Simulation summary

At the rev-vdW-DF2 with HSE06 band edges level, Re on Al's site in In3AlAs4 (P-43m) (an ordered alloy, with the pure elements as reservoirs) (remark: not checked against measurements) shows a defect formation energy E^f for a mid-gap Fermi level of 3.52 eV and a lowest-formation-energy charge state at midgap of 1 e.
At the r2SCAN with HSE06 band edges level, Au on Al's site in Al7BN8 (Cm) (an ordered alloy, on the 4b site with 4 N neighbours at a mean 1.90 Å, with the pure elements as reservoirs) (remark: not converged with the cell's size; not checked against measurements) shows a defect formation energy E^f for a mid-gap Fermi level of 7.33 eV and a lowest-formation-energy charge state at midgap of -1 e.
According to HSE, the point defect Cd(Al) in zinc-blende AlSb (using elemental reference phases for the atomic chemical potentials) (remark: not checked against measurements) has a defect formation energy E^f for a mid-gap Fermi level of 0.54 eV, a lowest-formation-energy charge state at midgap of -1 e and a formation energy at the VBM for charge state -1 of 1.42 eV.
At the r2SCAN with HSE06 band edges level, the point defect Si(Al) in InAl3P4 (P-43m) (ordered structure, atoms exchanged with the bulk elements) (remark: not checked against measurements) shows a defect formation energy E^f for a mid-gap Fermi level of 1.22 eV and a lowest-formation-energy charge state at midgap of 1 e.
At the rev-vdW-DF2 with HSE06 band edges level, interstitial W in Al4Sb3As (P-43m) (an ordered alloy, with the pure elements as reservoirs) (remark: a lower state may be missing; not checked against measurements) shows a defect formation energy E^f for a mid-gap Fermi level of 3.78 eV and a lowest-formation-energy charge state at midgap of 1 e.